DFT results

[DD-r2SCAN] baddeleyite (ZrO₂), F interstitial, net spin moment: 1 μB for charge 0, 0 μB for charge -1, metastable defect configuration for charge 0 (remark: the host also self-traps holes; such values missed their lab check): vertical PL energy, valence band hole captured by the defect at q = -1 = 0.20 eV, E_opt (vertical), hole photoionization to the valence band from charge 0 = 3.32 eV
[HSE06 on r2SCAN geometries] heavily arsenic-doped 3C-SiC (F-43m, doping concentration 1.8×10²¹ cm⁻³, 3.7% C-site substitution), periodic neutral impurities, r2SCAN lattice of the undoped host, spin-orbit coupling neglected (remark: this method missed its lab check): computed ΔEg (undoped host, same electron density, jellium background) = -0.076 eV, m*e,opt of the undoped host at matched carrier density with jellium compensation = 0.363 m_e, unscreened plasma energy ħω_p of the undoped host at the same electron density in jellium = 2.61 eV
[B3LYP-D4/C-PCM] second transition state in the aqueous cleavage of the Si-O bond of Si(CH2SiH3)(OH)2-OSiH3 (a cluster model of a low-k film or a silane's monolayer) by HF with H3O⁺, 3 further explicit waters, etchant at 1 mol/L, its parts already together, associative path; at this point: H transfer: Si–O(leaving group) distance = 1.652 Å, magnitude of the imaginary wavenumber = 392 cm^-1
[LAK + defect scattering theory] tetragonal Hf₂Si in I4/mcm, No. 140, Hf on the Si site (remark: not checked against measurements): orientationally averaged specific residual resistivity (dilute limit) = 83.2 μΩ cm per at.%
[optB88-vdW//rev-vdW-DF2] splitting of SiH(CH₃)₃* into co-products SiH(CH₃)₂* and CH₃* on the (111) face of iridium (remark: the same calculation in rev-vdW-DF2 missed its lab check; it probably has a faster way to split): activation energy from the adsorbed reactant = 1.06 eV, transition-state energy referenced to the vapor-phase reactant = 0.52 eV
[DFT (PBEsol)] tetragonal (P42/nmc) HfO2 with La on 6.25% of the cation sites and compensating vacancies on 1.56% of the O sites, clamped to the polar phase's (001) plane at -3% biaxial strain, in its own lowest orientation, one quasi-random Hf30La2O63 cell (remark: not checked against measurements; the tetragonal cell is distorted, and is tetragonal only on average): mean optical dielectric constant = 5.17
[PBE0-D3(BJ)/SMD//B3LYP-D4] H₃PO₄ attack on a Ge(OH)₂F-OSiH₃ cluster representing oxidized SiGe with Ge–O bond rupture in aqueous medium, 3 additional explicit water molecules, 1 M etchant, associative mechanism (remark: this method missed its lab check): largest free energy barrier at 25 °C measured from the reactants or any preceding minimum = 45.9 kJ mol⁻¹, log10 of the pseudo-first-order Eyring rate constant per bond in s⁻¹ at 25 °C and 1 mol/L etchant = 4.8
[r2SCAN meta-GGA] wurtzite-type AlN doped with beryllium on 4.17% of the cation sites and oxygen on 4.17% of the anion sites, fully relaxed, single Al₄₆Be₂N₄₆O₂ SQS (remark: the same calculation in r2SCAN+rVV10 missed its lab check): electromechanical coupling factor kt² = 6.7 %
[HSE06 on r2SCAN geometries] a-InGaZnO₄, In atom (bonded to 5 O; to 6 O without the defect; 3.67 Å from the defect) at interstitial H (charge -1; as a hydroxyl; nearest metals Ga at 2.5 Å, Ga at 2.7 Å, In at 2.7 Å, Zn at 2.7 Å and Ga at 2.8 Å) (remark: such values missed their lab check, which had only other elements; a learned potential made the glass; it may ionize in a larger cell; metals trap two of the electrons, and in HSE06 such forms are almost never as stable as charge +1; includes a lasting rearrangement of the glass): nuclear quadrupole interaction constant C_Q(¹¹⁵In) = 330 MHz
[r2SCAN+rVV10] unsupported (011) thin film of polar orthorhombic HfO₂ (space group Pmn21) with a thickness of 5 metal-atom layers, bare slab, face polarity assigned from the unrelaxed cut, indices in the 3.4 × 5.1 × 3.8 Å basis (remark: not checked against measurements; the film left that phase as it relaxed, and what it became depends on the search): excess normal force per unit width per face along the 6.81 Å cell edge (positive in tension) = 6.73 N/m, excess stress per surface transverse to the 6.81 Å cell edge (positive values tensile) = -1.87 N/m, magnitude of the excess shear stress per face along the 6.81 Å cell edge = 2.00 N/m
[PBEsol + non-self-consistent spin-orbit coupling on rescaled r2SCAN geometries] cubic RuAl in Pm-3m, No. 221, freestanding 2.32-nm-thick (110)-oriented thin film, 11 ML, T = 300 K, I ∥ [1-10] (remark: not checked against measurements; functionals differ widely on its moments): Sharvin conductance per unit width = 25.7 G₀/nm, ballistic conductance per unit area = 0.859 ×10¹⁵ S/m², ballistic G/A as a fraction of the bulk value = 0.643, conductivity relative to bulk at the same constant relaxation time = 0.527
[r2SCAN+rVV10//rev-vdW-DF2] the reaction SiSiSi* → Si2* + Si* on Mo(321) (remark: the same calculation in rev-vdW-DF2 missed its lab check; an adsorbate's atoms are at most weakly bonded to each other): activation energy from the adsorbed reactant = 0.47 eV
[r2SCAN-D4//ωB97X-D3(BJ)] dissociative attachment of a free electron to TaCl₅ (gas phase, products TaCl₄⁻ and Cl) (remark: not checked against measurements; a ground state's spin is unsure): thermochemical threshold at 0 K = 2.07 eV
[ωB97X-D3(BJ)] gaseous Cu(acac)(PF3)⁺, doublet, cation of: (acetylacetonato)(trifluorophosphine)copper: zero point energy (ZPE) = 3.317 eV
[LAK on r2SCAN geometries] non-crystalline In–Ga–Zn oxide with [In]:[Ga]:[Zn] = 2:1:1, O atom (bonded to 3 In and 1 Zn; 3.82 Å from the defect) at an O vacancy holding one H (charge +1; as H on metal; the missing O was bonded to 1 In, 1 Ga and 2 Zn; nearest metals In at 1.9 Å, Zn at 2.0 Å, Zn at 2.1 Å, Ga at 2.2 Å and Ga at 3.6 Å) (remark: such values missed their lab check; a learned potential made the glass): ¹⁷O QCC (C_Q) = -3.25 MHz
[RPBE//r2SCAN+rVV10] HF/GaN(10-10) (9.1 molecules nm⁻² adsorbed on the clean surface), reaction HF(g) → HF(surface, split or whole), in-plane supercell area: 0.99 nm2 (remark: not checked against measurements; a rebuilt layer, which a real surface needn't reach): average reaction energy from zero to this coverage = -1.60 eV, mean differential reaction energy over the coverage step from 6.1 per nm² to this coverage = -0.31 eV